DFT results

- Sc2InN3 [P-3m1]: LAK V/N 12.1 Å³ per atom